Simulation summary

| compound | space group | case | theory | calculated E_gap [eV] |
|---|---|---|---|---|
| V3Mo2 (11-20) surface | R-3m, no. 166 | d_slab = 8.5 Å | r2SCAN | 0.00 |
| lithium ozonide (010) surface | Imm2, no. 44 | d_slab = 5.0 Å | HSE06 | 0.00 |
| BaMn2PAs (100) surface | I4mm, no. 107 | d_slab = 3.8 Å | optB88-vdW | 0.00 |
| Sc3Sb2Te (100) surface | C2/m, no. 12 | d_slab = 14.5 Å | r2SCAN+SOC | 0.00 |
| Ti3Rh (001) surface | Cmcm, no. 63 | d_slab = 13.1 Å | vdW-DF3-opt1 | 0.00 |
| Cs2PbF2Cl2 (100) surface | I4/mmm, no. 139 | d_slab = 7.3 Å | HSE06 | 4.66 |
| Au7Ag5 (010) surface | C2/m, no. 12 | d_slab = 8.6 Å | r2SCAN | 0.00 |
| SrPd2Ga | P63/mmc | (10-10) surface, 7.5 Å film | PBEsol | 0.00 |
| BaZnP | - | (010) film, ≈12-Å-thick layer with the outermost Zn substituted by Hg, indices in the ordered crystal's lattice basis | HSE06 | 0.67 |
| Sr2PbGe2 (100) surface | Cmmm, no. 65 | d_slab = 4.0 Å | HSE06 | 0.00 |
| MoNi2 (10-11) surface | P6/mmm, no. 191 | d_slab = 10.2 Å | BLYP | 0.00 |
| PbAl2S4 | P4/nbm | - | r2SCAN0 | 3.77 |